compound & symmetry & experiment & method & result \\
\hline
Ta-V-Ru compound TaVRu₂ & No. 225 & - & PBE & net moment 0.00 μB/atom \\
LiNb₂O₅(OH) & No. 1 & - & r2SCAN+rVV10 & energy of formation -2.59 eV/atom \\
lithium beryllium phosphide LiBeP & No. 216 & LiBeP (anti-PbFCl type, P4/nmm): density 1.98 g/cm³ & r²SCAN & density 2.02 g/cm³; energy above competing phases 81 meV/atom; cohesive energy 3.51 eV/atom \\
Y4MnS7 & Cm & - & r²SCAN & energy of formation -2.16 eV/atom \\